Formula	System	Functional	Remark	Result
reaction RhO(Cp)* → Rh(Cp)* + O* on Rh(100)	-	harmonic transition-state theory on optB88-vdW//rev-vdW-DF2	the same calculation in rev-vdW-DF2 missed its lab check on barriers; a bond is so stretched that an adsorbate may be little more than its pieces; the barrier may be far too high, as the path may not begin at the reactant's lowest pose	200 °C forward rate constant, log10(k/s⁻¹) 5.3; 300 °C forward rate constant, log10(k/s⁻¹) 6.6; 400 °C forward rate constant, log10(k/s⁻¹) 7.5
CH₃CH(CH₃)OH* dissociation to CH₃CH(CH₂)OH* and H* on the Ir(111) surface at a Cp precoverage of 1.9 nm⁻²	slab area 1.61 × 10⁻¹⁴ cm² per cell	harmonic transition-state theory on RPBE//rev-vdW-DF2	the layer has a lower arrangement that the search missed; may be too fast, as any rise to the separated fragments isn't counted; the reactant is unbound in this method, so this means little	200 °C forward rate constant, log10(k/s⁻¹) 1.0; 300 °C forward rate constant, log10(k/s⁻¹) 2.9; 400 °C forward rate constant, log10(k/s⁻¹) 4.3
reaction Ru(cyclo[CCHCHCHCHCH])(tmm)* → Ru(tmm)* + cyclo[CCHCHCHCHCH]* on Ru(0001)	tmm: trimethylenemethane	harmonic transition-state theory on RPBE//rev-vdW-DF2	an adsorbate's ring lies on the surface, and has nearly left its metal	200 °C forward rate constant, log10(k/s⁻¹) 4.4; 300 °C forward rate constant, log10(k/s⁻¹) 5.9; 400 °C forward rate constant, log10(k/s⁻¹) 6.9
reaction AlH(dmap)* → AlH* + dmap* on Al/Cu-terminated θ-CuAl2(101)	dmap: 1-dimethylamino-2-propoxide	harmonic transition-state theory on optB88-vdW//rev-vdW-DF2	the same calculation in rev-vdW-DF2 missed its lab check on barriers; the surface itself rearranges; DFT didn't follow the whole path	200 °C forward rate constant, log10(k/s⁻¹) 0.8; 300 °C forward rate constant, log10(k/s⁻¹) 2.8; 400 °C forward rate constant, log10(k/s⁻¹) 4.3; log10 of the reverse rate coefficient in s⁻¹ per surface site at 300 °C, for unit coverages of the reacting species 7.5